| crystal | symmetry | system | method | remark | result |
|---|---|---|---|---|---|
| beta-Ga$_{2}$O$_{3}$ | C2/m | Ge-In pair (Ge$_\text{Ga}$–In$_\text{Ga}$), charge +1, on the Ga site with 4 O at 1.84 to 1.87 Å and the Ga site with 6 O at 1.94 to 2.07 Å, atom: Ge with 4 O at 1.76 to 1.78 Å, part of the defect | r²SCAN ΔSCF | such values missed their lab check | Ge 2p core-level shift with respect to Ge_Ga in the +1 charge state -0.01 eV; initial-state Ge 2p binding-energy shift with respect to the Ge_Ga defect with charge +1 -0.01 eV; final-state screening term in ΔE$_{B}$(Ge 2p) relative to Ge_Ga(q = +1) 0.00 eV |
| GeO$_{2}$ on (001) germanium | - | Ge atom (bonded to 4 O at 1.72 to 1.74 Å; 4.9 Å into the amorphous GeO2 from the interface) in a stack | PBEsol ΔSCF on HSE06 geometries | atoms' shifts narrowly missed their lab check; one small model of the interface; includes this model's interface dipole | Ge 2p chemical shift from the average binding energy in the bulk-like region of the elemental Ge 1.99 eV; Ge 2p binding-energy shift in the initial-state approximation, referenced to the mean line inside the germanium 0.05 eV; final-state screening component of the Ge 2p XPS shift from the mean line in the bulk-like region of the Ge 1.94 eV |
| hexagonal La$_{2}$O$_{3}$ | - | Ge-vacancy pair (Ge$_\text{La}$–V$_\text{O}$), charge -1, on the O site with 4 La at 2.37 to 2.45 Å, atom: Ge with 2 O at 1.98 to 2.08 Å, part of the defect | r²SCAN ΔSCF | such values missed their lab check | Ge 2p core-level shift with respect to Ge_La in the +1 charge state -2.53 eV; initial-state Ge 2p binding-energy shift with respect to the Ge_La defect with charge +1 -1.67 eV; final-state screening term in ΔE$_{B}$(Ge 2p) relative to Ge_La(q = +1) -0.86 eV |
| SiO2 on Si0.75Ge0.25(001) strained to Si | - | Ge atom (bonded to 1 H at 1.67 Å, 2 Si at 2.37 Å and 1 Ge at 2.41 Å; bonded to the added H; 5.9 Å into the Si0.75Ge0.25 from the interface) at interstitial H (charge +1; 6.8 Å into the Si0.75Ge0.25 from the interface) in a stack | HSE06 ΔSCF | atoms' shifts narrowly missed their lab check; one small model of the interface; the alloy is an ordered stand-in | Ge 2p core-level shift relative to the mean binding energy inside defect-free Si$_{0.75}$Ge$_{0.25}$ 1.10 eV |
| 4H-SiC | P63mc | Ge on Si's site next to Ti on Si's site, 4H polytype, charge 0, on the Si site with 4 C at 1.89 to 1.90 Å and the Si site with 4 C at 1.88 to 1.89 Å, atom: Ge with 4 C at 1.95 to 1.97 Å, part of the defect | r²SCAN ΔSCF | such values missed their lab check | Ge 2p core-level shift with respect to Ge_Si in the 0 charge state 0.01 eV; initial-state Ge 2p binding-energy shift with respect to the Ge_Si defect with charge 0 0.03 eV; final-state screening term in ΔE$_{B}$(Ge 2p) relative to Ge_Si(q = 0) -0.02 eV |